First-principles data

Nb6VIn [Pm-3] | r²SCAN | net moment: 0.1 μB/atom